Computed values

| Formula | Case | Functional | Distance from the Sn atom to its nearest neighbour, Sb (charge 0) [Å] | Displacement of the Sn atom from the lattice site (charge 0) [Å] | Distance from the Sn atom to its nearest neighbour, Sb (charge -1) [Å] | Displacement of the Sn atom from the lattice site (charge -1) [Å] |
|---|---|---|---|---|---|---|
| AlSb | tin-on-aluminum substitution (Sn_Al) | hybrid DFT (HSE06) | 2.84 | 0.06 | 2.83 | 1.67 |